DFT results

Compound & Symmetry & System & Theory & Remark & Result \\
\hline
TiNbGe & Pmm2 & - & PBEsol & - & volume per atom 16 A^3/atom \\
La2Se2HF & P-6m2 & - & PBEsol & - & effective mass of electrons 0.37 mₑ \\
trigonal silver(I) dicyanamide & P3_121 & +6.75% shear, axes [0001] and [11-20] & PBEsol & - & ⟨ε∞⟩ 4.025; isotropically averaged refractive index n(λ → ∞) 2.006 \\
LaPdSn & P-62m & under uniaxial strain of +4.5% in the [11-20] direction & HSE06 & - & calculated Eg 0.0 eV \\
ordered In0.6Ga0.4As0.8Sb0.2 & R3m & (0001) plane strained biaxially by -1% & r2SCAN+D3(BJ)-ATM & - & volume per atom 27 A^3/atom \\
MoAl2Cu & Pmmm & - & PBEsol & - & volume per atom 14 A^3/atom \\
Hg2SnPbAs4 & I-42m & - & r2SCAN & without LO-TO splitting & highest-frequency Γ mode without LO–TO splitting 213 cm^-1 \\
SrYZn4 & Immm & - & HSE06 & - & ΔEf -0.3 eV atom⁻¹ \\